Computed values

crystal  case  theory  remark  energy of the segregated solute minus that of the solute on a substitutional site in bulk Ru [eV]
Si at the (21-31) twin boundary in hcp Ru  most compressed Ru substitutional site, solute coverage 1/0.93 nm⁻²  r²SCAN  this method missed its lab check  -0.30